crystal; space group; method; formation energy [eV atom⁻¹]; experiment
forsterite (Mg2SiO4); Pnma; r²SCANh; -3.10; formation enthalpy = -508.2 kcal/mol (olivine, 298 K)